Computed values

A C atom (bonded to 3 H and N; C-N 1.46 Å; one of 2 alike) of intact adsorbed SiMe2(NMe2)2 on bare (001) surface of monoclinic HfO2 (coverage 0.95 × 10¹⁴ cm⁻²) was studied in r2SCAN ΔSCF on r2SCAN+rVV10 geometries (remark: not checked against measurements; the surface is metastable, as it has a lower form; a bond of the surface opens), where its core-level C 1s binding-energy shift (relative to C bonded to 3 H and N in gaseous SiMe2(NMe2)2) equals 0.23 eV, its initial-state part of the C 1s shift (relative to C bonded to 3 H and N in gaseous SiMe2(NMe2)2) equals 1.12 eV and its final-state (screening) part of the C 1s shift (relative to C bonded to 3 H and N in gaseous SiMe2(NMe2)2) equals -0.89 eV.
Within RPBE ΔSCF on r2SCAN+rVV10 geometries, a C atom (bonded to H and C, and to O of the surface) of intact adsorbed C2H2 on Ir(111) surface with a 1/4 ML (2×2) oxygen overlayer in fcc hollow sites (coverage 0.98 × 10¹⁴ cm⁻²) (remark: not checked against measurements; a bond of the surface opens) is found to have a core-level C 1s binding-energy shift (relative to C bonded to H and C in gaseous C2H2, after adding the adsorbate-free surface's work function) of -0.83 eV.
Within r2SCAN ΔSCF on r2SCAN+rVV10 geometries, a C atom (in C3H7O2V; bonded to H, O and 2 C) of the adsorbed product of the step O-VO(OiPr)2* + H → O-VO(OiPr)* + iPrOH (earlier: VO(OiPr)3 binds at O-H and loses OiPr as iPrOH) on α-cristobalite SiO2 (101) with silanol number αOH = 4.9 nm⁻² (single silanols) (coverage 0.61 × 10¹⁴ cm⁻²) (remark: not checked against measurements; the product may have lower forms) is found to have a core-level C 1s binding-energy shift (relative to C bonded to H, O and 2 C in gaseous VO(OiPr)3) of -0.44 eV, an initial-state part of the C 1s shift (relative to C bonded to H, O and 2 C in gaseous VO(OiPr)3) of 0.07 eV and a final-state (screening) part of the C 1s shift (relative to C bonded to H, O and 2 C in gaseous VO(OiPr)3) of -0.51 eV.
A C atom (in C2H6N; bonded to 3 H and N; one of 2 alike) of the adsorbed product of the step Ta(NMe2)5 → Ta(NMe2)4* + NMe2* on bare Cu(111) (coverage 1.14 per nm²) was studied in r2SCAN ΔSCF on r2SCAN+rVV10 geometries (remark: not checked against measurements; the product may have lower forms; the hole is probably overscreened in this small cell), where its core-level C 1s binding-energy shift (relative to C bonded to 3 H and N in gaseous Ta(NMe2)5, after adding the adsorbate-free surface's work function) equals -0.49 eV and its final-state (screening) part of the C 1s shift (relative to C bonded to 3 H and N in gaseous Ta(NMe2)5, after adding the adsorbate-free surface's work function) equals -2.18 eV.
A C atom (bonded to 2 Si and 3 Ti of the surface) of reacted CF (split into C (on Si and Ti) and F (on Ti)) on bare (001) surface of C54-TiSi2 (coverage 0.64 × 10¹⁴ cm⁻²) was studied in r2SCAN ΔSCF on r2SCAN+rVV10 geometries (remark: not checked against measurements; the thin slab distorts; the surface is metastable, as it has a lower form; other products may be lower), where its core-level C 1s binding-energy shift (relative to C bonded to 4 H in gaseous CH4, after adding the adsorbate-free surface's work function) equals -4.44 eV, its initial-state part of the C 1s shift (relative to C bonded to 4 H in gaseous CH4, after adding the adsorbate-free surface's work function) equals 0.51 eV and its final-state (screening) part of the C 1s shift (relative to C bonded to 4 H in gaseous CH4, after adding the adsorbate-free surface's work function) equals -4.95 eV.
A C atom (in C14H18Ru; bonded to 3 H and C; one of 2 alike) of reacted Ru(EtCp)2 (rearranged) on clean Ru(0001) (coverage 0.99 × 10¹⁴ cm⁻²) was studied in PBEsol ΔSCF on r2SCAN+rVV10 geometries (remark: not checked against measurements; other products may be lower; the hole is probably overscreened in this small cell; a charge-transfer final state, so the main line may lie higher), where its core-level C 1s binding-energy shift (relative to C bonded to 3 H and C in gaseous Ru(EtCp)2, after adding the adsorbate-free surface's work function) equals 0.25 eV.
Co_C in carbon [Fd-3m] (charge +1, atom: C with 3 C at 1.51 Å and 1 Co at 1.74 Å, 1.7 Å from the defect) was studied in PBEsol ΔSCF on r2SCAN geometries (remark: such values missed their lab check; one k-point can split like atoms by about 0.3 eV; less sure, as charge may have moved towards the hole), where its core-level C 1s binding-energy shift (relative to the perfect crystal) equals 0.15 eV.
Within HSE06 ΔSCF, a C atom (bonded to 2 H at 1.08 to 1.09 Å and 2 Si at 1.95 to 1.98 Å; bonded to the added H; 0.7 Å into the amorphous SiO2 from the interface at the Si face (0001) of 4H-SiC) at interstitial H (charge 0; spin moment 1 μB; 1.2 Å into the amorphous SiO2 from the interface at the Si face (0001) of 4H-SiC) in a stack of 4H-SiC/SiO2 heterostructure formed on the polar faces (remark: atoms' shifts narrowly missed their lab check; one small model of the interface; the mean of any spin-split line) is found to have a core-level C 1s binding-energy shift (relative to the same atom without the defect) of -0.20 eV.
A C atom (bonded to H, 2 C and Co; one of 5 alike) of intact adsorbed CoCp(CO)2 on bare (-111) surface of monoclinic ZrO2 (coverage 0.75 × 10¹⁴ cm⁻²) was studied in HSE06 ΔSCF on r2SCAN+rVV10 geometries (remark: not checked against measurements; less sure, as electrons probably drifted into a level that the hole pulls down), where its core-level C 1s binding-energy shift (relative to C bonded to H, 2 C and Co in gaseous CoCp(CO)2) equals -1.29 eV.
The N_C–Si_C center in 4H-carborundum (4H polytype, charge -1, on the C site with 4 Si at 1.89 Å and the C site with 4 Si at 1.88 to 1.90 Å, atom: C with 4 Si at 1.85 to 1.90 Å, 3.0 Å from the defect) was studied in PBEsol ΔSCF on r2SCAN geometries (remark: such values missed their lab check), where its core-level C 1s binding-energy shift (relative to the same site in the perfect crystal) equals -0.74 eV and its core-level C 1s binding-energy shift (relative to the mean over C's sites in the perfect crystal) equals -0.77 eV.
A C atom (in CH3; bonded to 3 H, and to Si of the surface) of reacted AlMe2(OiPr) (split into C4H10AlFO (with F from the slab, on F) and CH3 (on Si)) on β-Si3N4 (0001) surface holding 6.0 F atoms and 6.0 NH species per nm² (coverage 0.67 × 10¹⁴ cm⁻²) was studied in r2SCAN ΔSCF on r2SCAN+rVV10 geometries (remark: not checked against measurements; other products may be lower), where its core-level C 1s binding-energy shift (relative to C bonded to 3 H and Al in gaseous AlMe2(OiPr)) equals -0.38 eV.
Within RPBE ΔSCF on r2SCAN+rVV10 geometries, a C atom (bonded to 3 H and N; one of 4 alike) of intact adsorbed Hf(NEtMe)4 on bare Mo(110) (coverage 0.65 per nm²) (remark: not checked against measurements) is found to have a core-level C 1s binding-energy shift (relative to C bonded to 3 H and N in gaseous Hf(NEtMe)4, a mean over 4 such atoms, after adding the adsorbate-free surface's work function) of -0.73 eV.
A C atom (bonded to H and 2 C, and to W of the surface; one of 2 alike) of intact adsorbed PhSH on bare W(110) (coverage 0.88 per nm²) was studied in PBEsol ΔSCF on r2SCAN+rVV10 geometries (remark: not checked against measurements; at best metastable, as a reacted form is lower), where its core-level C 1s binding-energy shift (relative to C bonded to H and 2 C in gaseous PhSH, C-C 1.39 Å, the higher in binding energy of 2 such, after adding the adsorbate-free surface's work function) equals -1.44 eV.
A C atom (in C5HF6O2; bonded to H and 2 C) of reacted hexafluoroacetylacetone (enol) (split into C5HF6O2 (on In) and H (on O)) on fluorinated bixbyite In2O3(111), with 3.4 bridging F per nm² (coverage 0.56 per nm²) was studied in r2SCAN ΔSCF on r2SCAN+rVV10 geometries (remark: not checked against measurements; other products may be lower), where its core-level C 1s binding-energy shift (relative to C bonded to H and 2 C in gaseous Hhfac) equals -1.33 eV, its initial-state part of the C 1s shift (relative to C bonded to H and 2 C in gaseous Hhfac) equals -0.10 eV and its final-state (screening) part of the C 1s shift (relative to C bonded to H and 2 C in gaseous Hhfac) equals -1.23 eV.
A C atom (in C9H21O3Ti; bonded to 3 H and C; one of 6 alike) of the adsorbed product of the step O-H* + Ti(OiPr)4 → O-Ti(OiPr)3* + iPrOH on (2×1)-reconstructed Ge(100) surface with one Ge–OH and one Ge–H per dimer, all Ge–OH on the same side of the row (coverage 0.78 × 10¹⁴ cm⁻²) was studied in r2SCAN ΔSCF on r2SCAN+rVV10 geometries (remark: not checked against measurements; the product may have lower forms), where its core-level C 1s binding-energy shift (relative to C bonded to 3 H and C in gaseous Ti(OiPr)4) equals -0.66 eV, its initial-state part of the C 1s shift (relative to C bonded to 3 H and C in gaseous Ti(OiPr)4) equals 0.37 eV and its final-state (screening) part of the C 1s shift (relative to C bonded to 3 H and C in gaseous Ti(OiPr)4) equals -1.03 eV.
A C atom (in C8H18N2Ni; bonded to H, N and 2 C; one of 2 alike) of the adsorbed product of the step Si-H* + Ni(iPr-amd)2 → Si-Ni(iPr-amd)* + HiPr-amd (iPr-amd = N,N'-diisopropylacetamidinato) on H-terminated Si(100)-(2×1) (one H per dimer atom) (coverage 0.85 × 10¹⁴ cm⁻²) was studied in r2SCAN ΔSCF on r2SCAN+rVV10 geometries (remark: not checked against measurements; the product may have lower forms), where its core-level C 1s binding-energy shift (relative to C bonded to 4 H in gaseous CH4) equals -0.25 eV, its initial-state part of the C 1s shift (relative to C bonded to 4 H in gaseous CH4) equals 2.26 eV and its final-state (screening) part of the C 1s shift (relative to C bonded to 4 H in gaseous CH4) equals -2.51 eV.
Within PBEsol ΔSCF on r2SCAN+rVV10 geometries, a C atom (bonded to H and 2 C; one of 4 alike) of intact adsorbed HfCp(NMe2)3 on β-Ga2O3 (010) surface without adsorbates (coverage 0.73 × 10¹⁴ cm⁻²) (remark: not checked against measurements; the surface is metastable, as it has a lower form; partly dissociated, with a bond stretched by over 18%; a bond of the surface opens) is found to have a core-level C 1s binding-energy shift (relative to C bonded to H, 2 C and Hf in gaseous HfCp(NMe2)3) of -0.62 eV.
A C atom (in C2H6Al; bonded to 3 H and Al; one of 2 alike) of the adsorbed product of the step O-H* + AlMe3 → O-AlMe2* + CH4 on amorphous Al2O3 with 7.2 OH per nm² (coverage 0.90 per nm²) was studied in PBEsol ΔSCF on r2SCAN+rVV10 geometries (remark: not checked against measurements; one small patch, and a learned potential made the glass; the surface is metastable, as it has a lower form; the product may have lower forms), where its core-level C 1s binding-energy shift (relative to C bonded to 3 H and Al in gaseous AlMe3) equals -0.86 eV.
Within PBEsol ΔSCF on r2SCAN+rVV10 geometries, a C atom (in C3H8N; bonded to 2 H, N and C) of the adsorbed product of the step Zr(NEtMe)4 → Zr(NEtMe)3* + NEtMe* on clean TiN(100) (coverage 0.86 × 10¹⁴ cm⁻²) (remark: not checked against measurements; the product may have lower forms; the hole is probably overscreened in this small cell) is found to have a core-level C 1s binding-energy shift (relative to C bonded to 2 H, N and C in gaseous Zr(NEtMe)4, after adding the adsorbate-free surface's work function) of -1.63 eV.
A C atom (in C2H8NSi; bonded to 3 H and N; one of 2 alike) of reacted SiH3(NMe2) (split into C2H8NSi (on Al and N) and H (on Al)) on clean AlN(10-10) (coverage 1.08 × 10¹⁴ cm⁻²) was studied in HSE06 ΔSCF on r2SCAN+rVV10 geometries (remark: not checked against measurements; other products may be lower), where its core-level C 1s binding-energy shift (relative to C bonded to 3 H and N in gaseous SiH3(NMe2)) equals -0.28 eV.